DFT results

ScB$_{3}$N$_{4}$ (space group Pm); rev-vdW-DF2; mean distance from the Sc site to its 4 nearest neighbours 2.104 Å
Au3Ga (space group Pm-3m); SCAN; density of states within about 0.2 eV of the Fermi level 0.342 states/eV per atom; mean Fermi velocity 9.872 10⁵ m/s; shear modulus (Hill average) 2.71 GPa; Young's modulus (Hill average) 8.09 GPa; elastic constant C11 149.3 GPa; elastic constant C12 142.8 GPa